First-principles data

oxygen vacancy near the a-SiO2/a-InGaZnO4 interface (model 2), a-SiO2 side, 2.9 Å from interface 1, site with 2 Si nearest neighbors by TASK (remark: one site in one model; shallow levels aren't counted; includes a wider rearrangement of the stack; the carrier is trapped on other atoms nearby) => stable charge with the Fermi level at the VBM of amorphous InGaZnO4 2 e, stable charge with the Fermi level at the CBM of amorphous InGaZnO4 0.00 e